Calculated properties

Na<sub>2</sub>BeGeSe<sub>3</sub>S (space group P1), -0.75% isotropic strain within the (001) plane; r²SCAN (remark: without LO-TO splitting); highest phonon wavenumber at q = 0 (without LO–TO splitting) 529 cm-1
BaNi<sub>3</sub> (space group R-3m), +2% [0001] uniaxial strain, lateral dimensions fixed; PET-OMat-S (machine-learned potential) (remark: without LO-TO splitting); highest phonon wavenumber at q = 0 (without LO–TO splitting) 254 cm-1